Calculated properties

formula & system & theory & remark & result \\
\hline
SnO$_{2}$ in the amorphous state & one H2O molecule, static geometry at the minimum-energy site of one simulation cell, centre 1.99 Å from the closest atom of the guest-free glass, closest contact H···O = 1.45 Å & r2SCAN+rVV10 & a learned potential made the glass; for the intact gas, which may also react with the glass & harmonic vibrational frequency of the guest's 7th highest mode with the glass atoms frozen 460 cm-1; harmonic vibrational frequency of the guest's 8th highest mode with the glass atoms frozen 310 cm-1; harmonic vibrational frequency of the guest's 9th highest mode with the glass atoms frozen 290 cm-1 \\
a-HfO$_{2}$ between two Ti$_{3}$AlC(001) contacts & Ti atom (bonded to 2 C at 2.08 to 2.09 Å, 1 O at 2.08 Å and 2 Al at 2.86 to 2.91 Å; bonded to the added O; 2.1 Å into the electrode from the electrode's other outer plane) at interstitial O (4.0 Å into the electrode from the electrode's outer plane) in a stack & LAK ΔSCF on r2SCAN geometries & atoms' shifts narrowly missed their lab check; one small model of the interface; the stack's own moments are left out & ΔBE (Ti 2p, same atom, with defect minus without) 0.21 eV \\